Simulation summary

MnCo (Pm-3m, #221); r2SCAN; volume per atom 11 Å³/atom